DFT (LDA) predicts that the (10-10) surface of V5Cr [P63/mmc] (12.8 Å film) has an electron work function of 3.99 eV.
N12 gives the (110) surface of Sc3Ru2Ga [P4/mmm] (9.1 Å film) a D(E) averaged from about 0.2 eV below to about 0.2 eV above EF of 0.825 states/eV per atom.
DFT (PBEsol) gives monoclinic In8SSe3 [Cm] a volume of 25.4 Å3/atom.
rev-vdW-DF2 predicts that hexagonal AlHfZr [P6_3/mmc] has an elastic stiffness constant C33 of 192.7 GPa, an elastic stiffness constant C44 of 58.59 GPa, a largest normal-mode wavenumber at the simulation cell's Brillouin-zone center of 291.7 cm⁻¹, a Poisson's ratio (Voigt–Reuss–Hill average) of 0.279, an aggregate compressional wave velocity VP of 4.766 km s⁻¹ and a polycrystalline transverse sound velocity of 2.638 km s⁻¹.
MS-B86bl predicts that Au(Mg)⁰ in cubic AuMg3N [Pm-3m] (40-atom cell, from the pure elements) (remark: doubtful: it includes the strain energy of another functional's geometry) has an energy of formation of 1.40 eV.
HSE06+D3(BJ) predicts that hexagonal SeTeZr [P6_3mc] (remark: doubtful: it includes the strain energy of another functional's geometry) has a ΔHf of -1.26 eV/atom.
DFT (PBEsol) predicts that the (11-20) trigonal NiO6RuSr surface [P312] (5.0 Å film) has a net magnetization of 0.44 Bohr magnetons per atom.
RS-DDH predicts that In3Ga5As8 [Fmm2] has a theoretical widest band gap in the vicinity of the Fermi level of 0.576 eV and a theoretical energy gap between occupied and unoccupied states of 0.576 eV.
HSE12s gives the (100) tetragonal CrKLiO4 surface [I-4] (11.0 Å film) a theoretical minimum direct band gap of 4.393 eV.
optB88-vdW predicts that orthorhombic Al6Co5Pt [Cmmm] has a theoretical energy gap of 0.00 eV.
hybrid DFT (HSE06) predicts that Al substituting for Ge (site 1 of 2) in Hf3Ge3N8 [C2] (1 in 6) has a theoretical widest band gap in the vicinity of the Fermi level of 2.460 eV, a theoretical energy gap between occupied and unoccupied states of 0.163 eV, a total magnetic moment per cell of 1 μB and a highest spin moment of any atom of 0.246 μB.
DFT (r2SCAN) predicts that Va(Cu)⁰ (next to 8 Al and 3 Pt) in trigonal Al6Cu2NiPt [P3m1] (30-atom cell, from the pure elements) has an energy of formation of 0.81 eV.